{"compound": "NaK2Cl3(11-20) surface", "space_group": "P-3m1, no. 164", "system": "8.6 Å thick", "method": "PBE+D3(BJ)", "electron affinity (EA) [eV]": 1.61}
{"compound": "Ga2Al4Te3Se3", "system": "substitutional lead on the gallium site (PbGa) (next to 1 Al and 3 Se) in a sheet, doped with 25% lead", "method": "PBE", "remark": "doubtful", "electron affinity (EA) [eV]": 3.93}